First-principles data

| Compound | Symmetry | Case | Method | Remark | Result |
|---|---|---|---|---|---|
| TiMoSe2S2 | P3m1 | 4 + 4 superlattice | PBE+D3(BJ) | - | volume 19.0 Å³/atom |
| NbMoSe$_2$S$_2$ | Cm | superlattice, 1/1 stacking | r²SCAN+D3(BJ) | - | calculated band gap 0.00 eV |
| Pd$_2$SnPtTe$_4$ | P$\bar{1}$ | superlattice, 2/2 stacking | DFT-LDA | - | density of states within about 0.4 eV of the Fermi level 0.485 states/eV per atom |
| TaInSeS | Pmc2$_1$ | superlattice, 2/2 stacking | GGA-PBEsol | - | density 7.780 g/cm³; mean distance to the nearest neighbour 2.590 Å; lattice constant a 9.013 Å; lattice constant b 6.675 Å; lattice constant c 5.773 Å; mean distance from S to its 3 nearest neighbours 2.454 Å |
| Cd2SSe | C2/m | - | GGA-PBE | - | lattice constant a 13.19 Å; lattice constant b 3.967 Å; lattice constant c 6.933 Å; density 6.257 g/cm³; mean distance to the nearest neighbour 2.685 Å; β of the conventional cell 100.6 ° |
| AsSI | Pnma | - | GLLB-SC | doubtful | hole mass (harmonic mean over directions) 0.543 m_e |
| InAlAs$_2$ | Pmc2$_1$ | - | HSE06@PBE | - | calculated band gap 1.46 eV |
| Ti$_2$TaNbRu$_4$ | P4/mmm | - | GGA-PBEsol | - | volume 14.8 Å³/atom |
| Cd$_2$MnNiS$_4$ | P3m1 | superlattice, 2/2 stacking | DFT-LDA | - | density of states within about 0.4 eV of the Fermi level 0.553 states/eV per atom; spin polarisation near the Fermi level -17.15 %; largest spin moment on one atom 4.345 μB |
| Li$_3$PSe$_2$S$_2$ | P$\bar{4}$2m | superlattice, 2/2 stacking | GGA-PBE | - | density 2.632 g/cm³; mean distance to the nearest neighbour 2.277 Å; lattice constant a 5.768 Å; lattice constant c 10.39 Å; mean distance from Se to its 4 nearest neighbours 2.474 Å; mean distance from S to its 4 nearest neighbours 2.386 Å |
| Cd4S2TeSe | Pm | 2 + 2 superlattice | GGA-PBEsol | - | volume 27.8 Å³/atom |
| ZrS$_2$ | - | freestanding sheet | HSE | - | ionization energy 7.05 eV |
| SnSTe | - | freestanding sheet, parallel-stacked bilayer, Te on top of S | rev-vdW-DF2 | - | density of states within about 0.2 eV of the Fermi level 0.451 states/eV per atom; binding energy of the two layers 0.203 J/m² |
| ScNbSi2 | Pmn21 | - | optB88-vdW | - | energy of formation -0.68 eV/atom |
| KLaRu$_2$O$_6$ | P4/mmm | - | MACE-MPA-0 (machine-learned potential) | - | energy of formation -1.84 eV/atom |
| Au$_2$Ni$_2$Pd$_2$InGe | P3m1 | superlattice, 1/1 stacking | GGA-PBEsol | - | energy of formation 0.06 eV/atom |
| CdHgS$_2$ | Pmc2$_1$ | superlattice, 1/1 stacking | PET-MAD-S 1.6 (machine-learned potential) | - | volume 25.8 Å³/atom |
| HfSnGeSiO$_8$ | Cmmm | superlattice, 2/2 stacking | GGA-PBEsol | - | hole mass (harmonic mean over directions) 1.519 m_e |
| Mn2Al2SiGe | P4mm | 1 + 1 superlattice | GGA-PBEsol | - | calculated band gap 0.00 eV |
| Cd$_3$ZnS$_2$TeSe | Pm | superlattice, 2/2 stacking | GGA-PBE | - | volume 27.7 Å³/atom |
| Mg$_3$SSe$_2$ | I$\bar{4}$m2 | - | GGA-PBEsol | - | mean electron mass 0.21 m_e |
| PdBrCl | Cc | 1 + 1 superlattice | PBE+rVV10L | - | mean electron mass 0.66 m_e |
| LiCuClBr | Pm | superlattice, 1/1 stacking | GGA-PBEsol | - | energy of formation -1.06 eV/atom |
| PtIrCo | P3m1 | - | DFT-LDA | not the ground state | density 18.81 g/cm³; mean distance to the nearest neighbour 2.529 Å; lattice constant a 2.671 Å; lattice constant c 6.378 Å; mean distance from Pt to its 12 nearest neighbours 2.681 Å |